PBEsol predicts that polar orthorhombic (Pca21) ZrO2 with uncompensated vacancies on 1.56% of the O sites ((001) film at 0% biaxial strain, Zr32O63 cell, single domain, axis 1 the long one and 3 along the polarization as counted from fluorite) (remark: not checked against measurements) has an elastic constant C11 of 365 GPa, an elastic constant C22 of 367 GPa, an elastic constant C33 of 345 GPa, an elastic constant C23 of 121 GPa, an elastic constant C13 of 112 GPa and an elastic constant C12 of 147 GPa.
PBEsol on HSE06 geometries gives Hf_Si in β-trisilicon tetranitride (charge -1, spin 1/2, about Cs symmetry, nucleus: Si with 4 N at 1.72 to 1.74 Å, 4.6 Å from the atom with the most spin) (remark: the isotropic part lacks core polarization) an isotropic ²⁹Si hyperfine coupling a of -73.8 MHz and an axial ²⁹Si hyperfine coupling b (A∥ = a + 2b) of -3.66 MHz.
r2SCAN+rVV10//rev-vdW-DF2 predicts that CF2O(ads) → CF2(ads) + O(ads) on the W(110) surface (remark: not checked against measurements) has a reaction energy (each species adsorbed separately) of -1.30 eV.
CCSD(T)//ωB97X-D3(BJ) gives the gas-phase dissociative electron attachment e⁻ + iPr → C3H6 + H⁻ (parent molecule: isopropyl radical) (remark: not checked against measurements) a thermochemical threshold energy at 0 K of 0.78 eV.
ωB97M-V/SMD//B3LYP-D4 gives H3PO4-mediated Si–N bond hydrolysis in Si(CH3)3–NHSiH3 (SiCN cluster model) in water (3 more waters included explicitly, 1 mol dm⁻³ etchant, proceeds directly with no adduct) (remark: this method missed its lab check; the change with temperature is unreliable; ωB97M-V's Si-N barriers are far below those from measured etch rates) a Gibbs energy barrier at 80 °C (largest rise from the reactants or any minimum reached first) of 58.6 kJ/mol, a log10 of the Eyring rate per bond in s⁻¹ (80 °C, 1 mol/L of etchant) of 4.2, a Gibbs energy barrier at 160 °C (largest rise from the reactants or any minimum reached first) of 74.1 kJ/mol and a log10 of the Eyring rate per bond in s⁻¹ (160 °C, 1 mol/L of etchant) of 4.0.
r2SCAN predicts that Ru (Fm-3m) (in tension along [111], other stresses relaxed) (remark: past the first instability in r2SCAN) has a volume change (at 5% tensile strain) of 3.3 %, a volume change (at 7.5% tensile strain) of 5.1 %, a volume change (at 10% tensile strain) of 6.9 %, a volume change (at 12.5% tensile strain) of 8.7 %, a volume change (at 15% tensile strain) of 10.4 % and a volume change (at 17.5% tensile strain) of 12.1 %.
r2SCAN predicts that Co_C in 4H-carborundum (No. 186) (4H, C k site, -1 charge state, off-center Co, resembling a vacancy–interstitial pair) has an on-site force constant of Co (softest direction) of 20.4 eV/Å², an on-site force constant of Co (intermediate direction) of 22.5 eV/Å² and an on-site force constant of Co (stiffest direction) of 24.8 eV/Å².
LAK on r2SCAN geometries predicts that an O atom (bonded to 1 In and 3 Zn at 1.95 to 2.19 Å) in amorphous indium-zinc oxide (1:5 In:Zn) (pristine, quenched model 2) (remark: such values missed their lab check; a learned potential made the glass) has a quadrupole coupling C_Q of ¹⁷O of -2.40 MHz.
r2SCAN gives the 13 O atoms (those within 4 Å of the defect) at an O vacancy (charge 0; the missing O was bonded to 4 In; nearest metals In at 1.8 Å, In at 2.2 Å, In at 2.3 Å, In at 2.5 Å and In at 3.7 Å) in amorphous InGaZnO_x (In/Ga/Zn molar ratio 5/1/3) (remark: not checked against measurements; a learned potential made the glass) a mean initial-state O 1s binding-energy shift (relative to the same atoms without the defect) of 0.05 eV.
r2SCAN gives an In atom (bonded to 6 O; 2.44 Å from the defect) at interstitial H (charge +1; as a hydroxyl; nearest metals In at 2.4 Å, In at 2.8 Å, In at 2.8 Å, In at 2.9 Å and Ga at 3.0 Å) in amorphous InGaZnO_x (In/Ga/Zn molar ratio 4/1/1) (remark: such values missed their lab check, which had only other elements; a learned potential made the glass) a quadrupole coupling C_Q of ¹¹⁵In of -219 MHz and a field-gradient asymmetry η of 0.74.
r2SCAN ΔSCF on r2SCAN+rVV10 geometries gives a surface Zn atom (bonded to 4 O, and to Cl of the adsorbate; 3.4 Å below the adsorbate-free surface's top heavy atom) beside intact adsorbed SiCl4 on a-InGaZnO4 functionalized with OH at 6.9 groups/nm² (surface concentration Γ = 0.86 nm⁻²) (remark: its lab check passed, but had no case like this; one small patch, and a learned potential made the glass; the surface is metastable, as it has a lower form; its calibration, in a metal, may not carry over; at best metastable, as a reacted form is lower) a core-level Zn 2p3/2 binding energy (from the vacuum level of the adsorbate-free surface, calibrated to one measured line) of 1026.10 eV.
HSE06 on r2SCAN geometries gives a single Ni atom inserted into an amorphous SiN:H network with 20 at.% H (most stable site in each amorphous cell, cell-averaged) (remark: not checked against measurements; the glass is a bond-switching model) a transition level above valence band (+1/0) of 2.90 eV.
ωB97X-D3(BJ) gives gaseous CNMe (name: methyl isocyanide) a shortest C-N bond length of 1.164 Å, a longest C-N bond length of 1.424 Å and a C-H bond length of 1.090 Å.
B3LYP-D4/C-PCM predicts that the aqueous reaction of NH3 with Si(NH2)3–N(SiH3)2 (a molecular model of silicon nitride) to cleave the Si–N linkage (3 additional explicit H₂O, etchant at 1 mol L⁻¹, associative reaction path) (remark: this method missed its lab check; ωB97M-V's Si-N barriers are far below those from measured etch rates) has a Gibbs energy rise at 25 °C (between the two points that set ωB97M-V's barrier) of 138.5 kJ/mol.
transition-state theory on rev-vdW-DF2//r2SCAN+rVV10 predicts that the reaction Si-H* + BuSH → Si-SBu* + H2 (BuSH = butanethiol) on (101) surface of α-cristobalite SiO2 with 4.9 Si–H bonds per nm² (A = 1.63 nm², P = 10 Pa) (remark: this method missed its lab check on sticking probabilities) has a log10 of the net rate per site in s⁻¹, ignoring competing reactions (150 °C) of -19.2, a log10 of the net rate per site in s⁻¹, ignoring competing reactions (250 °C) of -15.7, a log10 of the net rate per site in s⁻¹, ignoring competing reactions (350 °C) of -13.3 and a log10 of the net rate per site in s⁻¹, ignoring competing reactions (450 °C) of -11.5.
HSE06 on r2SCAN geometries gives heavily thallium-doped InAs (F-43m, 1.1×10²¹ dopant atoms/cm³ on 6.25% of the indium sites) (periodically repeated neutral impurity, at the pure host's r2SCAN+rVV10 lattice constants, SOC not included) (remark: not checked against measurements) a number of free carriers per dopant in the host's bands of 0.00, a calculated band gap of the undoped host of 0.377 eV and a calculated gap between the doped cell's filled and empty bands (at the sampled k-points) of 0.277 eV.